We ran OFR2 on V4AlC2P (space group P-6m2) and found that its electronic DOS in a window of about ±0.2 eV centered on the Fermi energy is 0.467 states/eV per atom.
When Ru2GeAl (space group P4/mmm) is calculated with r2SCAN+rVV10, the electronic DOS in a window of about ±0.2 eV centered on the Fermi energy is 0.471 states/eV per atom and the mean Fermi speed is 5.085 10⁵ m/s.
We ran DFT-r2SCAN on the strontium antimonide SrSb (space group Immm) and found that its electronic DOS in a window of about ±0.2 eV centered on the Fermi energy is 0.153 states/eV per atom and its mean Fermi speed is 3.065 10⁵ m/s.
When Zr2CO (space group R-3m) ([0001] axis strained by +1%, remaining dimensions unchanged) is calculated with DFT-HSE06, the electronic DOS in a window of about ±0.2 eV centered on the Fermi energy is 0.232 states/eV per atom, the mean Fermi speed is 7.316 10⁵ m/s, the elastic strain energy is 1.308 meV/atom and the uniaxial normal stress (compression negative) is 3.393 GPa.
When Cu3AsS4 (space group P-43m) ([110] axis strained by +2%, remaining dimensions unchanged) is calculated with DFT (LDA), the electronic DOS in a window of about ±0.2 eV centered on the Fermi energy is 0.349 states/eV per atom.
We ran rVV10 on the palladium niobium selenide PdNb2Se6 (space group C2/m) and found that its electronic DOS in a window of about ±0.2 eV centered on the Fermi energy is 0.196 states/eV per atom, its Voigt–Reuss–Hill shear modulus is 18.64 GPa, its aggregate Young's modulus Y (VRH) is 48.54 GPa and its Poisson's ratio (Hill) is 0.302.
We ran AM05 on WMo2Pt intermetallic (space group P42/mmc) and found that its electronic DOS in a window of about ±0.2 eV centered on the Fermi energy is 0.944 states/eV per atom.
When the hafnium nickel germanide HfNiGe (space group P63mc) is calculated with WC, the electronic DOS in a window of about ±0.2 eV centered on the Fermi energy is 0.247 states/eV per atom.
When Au3AgZn2 intermetallic (space group P4/mmm) is calculated with PBEsol+SOC, the electronic DOS in a window of about ±0.2 eV centered on the Fermi energy is 0.274 states/eV per atom.
When PdSi2 (space group Fm-3m) is calculated with DFT-r2SCAN, the electronic DOS in a window of about ±0.2 eV centered on the Fermi energy is 0.276 states/eV per atom and the mean Fermi speed is 8.394 10⁵ m/s.
We ran DFT-r2SCAN on the tin carbide Sn7C (space group Pmm2) (uniaxial [001] strain of +1.5%) and found that its electronic DOS in a window of about ±0.2 eV centered on the Fermi energy is 0.157 states/eV per atom, its elastic strain energy is 1.127 meV/atom and its uniaxial normal stress (compression negative) is 0.789 GPa.
Experiment gives LaFeO3 (Pnma) an ordered moment of 4.6 μB (for Fe). We ran AM05 on rhombohedral LaFeO3 (space group R-3c) and found that its electronic DOS in a window of about ±0.2 eV centered on the Fermi energy is 0.605 states/eV per atom, its degree of spin polarisation around EF is -48.57 % and its maximum local spin moment is 3.181 μ_B.
When NiAs-type ScTe is calculated with DFT-HSE06, the electronic DOS in a window of about ±0.2 eV centered on the Fermi energy is 0.540 states/eV per atom.
When IrRh3 (space group P4/mmm) is calculated with DFT-HSE06, the electronic DOS in a window of about ±0.2 eV centered on the Fermi energy is 0.823 states/eV per atom and the mean Fermi speed is 6.523 10⁵ m/s.
When the gold boride AuB3 (space group P-6m2) (constrained to the IrB3 lattice) is calculated with DFT (LDA), the electronic DOS in a window of about ±0.2 eV centered on the Fermi energy is 0.056 states/eV per atom.
When the rubidium fluoride RbF2 (space group I4/mmm) ([100] axis strained by +3%, remaining dimensions unchanged) is calculated with r2SCAN+D4, the electronic DOS in a window of about ±0.2 eV centered on the Fermi energy is 1.370 states/eV per atom, the mean Fermi speed is 1.263 10⁵ m/s, the elastic strain energy is 2.007 meV/atom and the uniaxial normal stress (compression negative) is 1.140 GPa.